r2SCAN meta-GGA predicts that an added Co atom in a-InGaZnO<sub>4</sub> (charge +2, mean over cells) (remark: not checked against measurements; a learned potential made the glass; an electronic state is unsure) has a migration energy barrier to a distance of 10 Å, referenced to the lowest site of 2.22 eV.
HSE06 on r²SCAN geometries gives an added Al atom in a-MgAl<sub>2</sub>O<sub>4</sub> (charge 0, mean over cells) (remark: not checked against measurements; a learned potential made the glass; charge or spin leaves the guest in some cells; an electronic state is unsure) a migration energy barrier to a distance of 10 Å, referenced to the lowest site of 2.30 eV.
r²SCAN+rVV10 on r²SCAN geometries gives an interstitial Cu atom in organosilicate glass (SiCOH) with a single methyl group per Si (charge +1, mean over cells) (remark: not checked against measurements; the glass is a bond-switching model; a saddle is unconfirmed) a migration energy barrier to a distance of 10 Å, referenced to the lowest site of 0.99 eV.
r2SCAN meta-GGA predicts that an extra Ru atom in amorphous Al3O3N (charge +1, mean over cells) (remark: not checked against measurements; a learned potential made the glass; an electronic state is unsure) has a migration energy barrier to a distance of 10 Å, referenced to the lowest site of 2.70 eV.